Calculated properties

* baddeleyite-type HfO2, nearest-neighbor Si_Hf–W_Hf pair, charge +1, spin 1/2, about C1 symmetry, nucleus: Si with 4 O at 1.64 to 1.71 Å, part of the defect, 3.82 Å from the atom with the most spin: r²SCAN on HSE06 geometries net spin on the atom (in its Voronoi cell) 0.000 electrons
* AlP (F-43m) with Be replacing 1.56% of the Al atoms (3.8×10²⁰ cm⁻³), neutral dopants arranged periodically, fixed undoped r2SCAN cell, without spin-orbit interaction: r²SCAN (remark: not checked against measurements) dopant scattering potential for holes (rms matrix element times cell volume, between states 0.50 Å⁻¹ apart and 0.12 eV from the band edge) 31 eV Å³
* In-Ga-O in the amorphous phase (In:Ga at. ratio 1:5), O atom (bonded to 3 Ga; 2.65 Å from the defect) at an O vacancy (charge 0; the missing O was bonded to 1 In and 2 Ga; nearest metals Ga at 1.6 Å, Ga at 2.1 Å, In at 2.2 Å, Ga at 3.0 Å and Ga at 3.3 Å): r²SCAN (remark: not checked against measurements; a learned potential made the glass; with the core hole its sign may differ) initial-state O 1s binding-energy shift (relative to its element's mean in the defect-free film) 0.42 eV, initial-state O 1s binding-energy shift (relative to the same atom without the defect) 0.17 eV
* TiN(111), with a full layer of O in the places of the next N, recoil ejection of N from the surface, kick along the outward normal to the N atom, which has 6 N-Ti bonds to the surface and lies 2.18 Å below the highest atom, 0.93 nm² cell at 0 K: r²SCAN molecular dynamics (remark: not checked against measurements) outward kinetic energy left to the N once it has escaped (estimated after a recoil of 18.31 eV) 1.51 eV
* wurtzite GaN (P6_3mc, no. 186), nearest-neighbor As_N–P_N pair, charge +1, spin 1/2, about C1 symmetry, nucleus: As with 4 Ga at 2.29 to 2.35 Å, part of the defect and with the most spin: HSE06 (remark: the isotropic part lacks core polarization; in a test radical the isotropic part was over 25% off the all-electron value) isotropic ⁷⁵As hyperfine coupling a 114 MHz, axial ⁷⁵As hyperfine coupling b (A∥ = a + 2b) 129 MHz
* Zr (P6_3/mmc, no. 194), Fe_Zr at the prismatic ⟨a⟩ edge dislocation, slip vector 1/3⟨11-20⟩, slip plane (1-100), dislocation line parallel to [0001], linear defect density 1 per 10.2 Å: RPBE on PBEsol geometries (remark: the same calculation in r2SCAN missed its lab check in other metals) binding energy to the dislocation (positive if they attract) 1.09 eV
* amorphous multicomponent oxide with In, Ga and Zn cations in a mole ratio of 1:1:2, O atom (bonded to 2 In and 2 Zn; 3.78 Å from the defect) at interstitial H (charge -1; as a hydroxyl; nearest metals Zn at 2.5 Å, Zn at 2.5 Å, Zn at 2.7 Å, Ga at 2.8 Å and In at 3.1 Å): HSE06 on r²SCAN geometries (remark: such values missed their lab check; a learned potential made the glass; it may ionize in a larger cell; metals trap two of the electrons, and in HSE06 such forms are almost never as stable as charge +1; includes a lasting rearrangement of the glass) quadrupole coupling C_Q of ¹⁷O -2.29 MHz
* baddeleyite (ZrO2), Ni_Zr, charge 0, spin 1, about C1 symmetry, nucleus: Zr with 7 O at 2.05 to 2.28 Å, 3.87 Å from the atom with the most spin: r²SCAN on HSE06 geometries (remark: a lower, rearranged state exists) net spin on the atom (in its Voronoi cell) -0.012 electrons
* As on Ga's site near the interface of HfO2 on GaAs(110), 1.1 Å into the GaAs from interface 2, the lower (110) face of GaAs against HfO2, at a site bonded to 3 As + 1 O: HISS (remark: one site in one model; a metastable level in HSE06; the same calculation in HSE06 missed its lab check) transition level above valence band of GaAs (+2/+1) 0.39 eV
* reaction Hf(NH3)Cl4* → Hf(HCl)(NH2)Cl3* on HfN(100): non-spin-polarized r²SCAN+rVV10//rev-vdW-DF2 in VASP (remark: the same calculation in rev-vdW-DF2 missed its lab check; these minima needn't be the lowest) forward barrier from the local minimum just before the transition state 0.559 eV, reverse barrier from the local minimum just after the transition state 0.014 eV
* amorphous multicomponent oxide with In, Ga and Zn cations in a mole ratio of 2:3:1, Ga atom (bonded to 4 O; 2.86 Å from the defect) at interstitial H (charge -1; as a hydroxyl; nearest metals Ga at 2.3 Å, Zn at 2.5 Å, Zn at 2.8 Å, Ga at 2.9 Å and In at 2.9 Å): r²SCAN (remark: such values missed their lab check; a learned potential made the glass; it may ionize in a larger cell; metals trap two of the electrons, and in HSE06 such forms are almost never as stable as charge +1) quadrupole coupling C_Q of ⁷¹Ga -13.8 MHz, field-gradient asymmetry η 0.67
* an extra S atom in amorphous WSi2, in one cell, at the most stable site, with nearby atoms Si 2.32, W 2.37, W 2.43, W 2.56, Si 2.58 Å away: r²SCAN (remark: a most stable site has a host atom moved to another place, and a lower one may have been missed; a learned potential made the glass) vibrational frequency of S in the fixed host (lowest of three modes) 301 cm⁻¹, vibrational frequency of S in the fixed host (middle of three modes) 317 cm⁻¹, vibrational frequency of S in the fixed host (highest of three modes) 375 cm⁻¹
* amorphous In-Ga-Zn oxide (In:Ga:Zn = 1:3:2), Ga atom (bonded to 4 O; 3.32 Å from the defect) at interstitial H (charge -1; as H on metal; nearest metals Ga at 1.8 Å, In at 1.9 Å, Ga at 3.1 Å, Ga at 3.3 Å and Ga at 3.3 Å): LAK on r²SCAN geometries (remark: such values missed their lab check; a learned potential made the glass; usually not the lowest form at this charge; includes a lasting rearrangement of the glass) quadrupole coupling C_Q of ⁷¹Ga -9.2 MHz
* reaction Me-amd* → CH3CNCH3* + CH3N* on Al/Cu-terminated θ-CuAl2(101), Me-amd: N,N'-dimethylacetamidinate: harmonic transition-state theory on optB88-vdW//rev-vdW-DF2 (remark: the same calculation in rev-vdW-DF2 missed its lab check on barriers) log10 of the forward rate constant in s⁻¹ (200 °C) 2.5, log10 of the forward rate constant in s⁻¹ (300 °C) 4.3, log10 of the forward rate constant in s⁻¹ (400 °C) 5.6, log10 of the backward rate constant in s⁻¹ (300 °C, per site at unit coverages) 1.8
* glassy GeS2, reaction S-S + H2 → S-H + H-S of one molecule with one S-S bond, search over bonds of this kind, lowest result: r²SCAN+rVV10 (remark: barely checked against measurements; a learned potential made the glass; probably about 0.2 eV too low, to judge by coupled cluster on molecules) transition-state energy (relative to the free gas and the empty glass) 2.01 eV
* the reaction Mo(CH2CHCHCH2)3* → Mo(CH2CHCHCH2)2(CH2CHCHCH)* + H* on Mo(110) precovered with 11.4 H per nm², 1.75 nm² cell: r²SCAN+rVV10//rev-vdW-DF2 (remark: the same calculation in rev-vdW-DF2 missed its lab check on clean surfaces' barriers; the barrier may be far too high, as the path may not begin at the reactant's lowest pose; the clean surface was searched harder than the layer) energy of the transition state less that on the clean surface, both relative to the gas 4.65 eV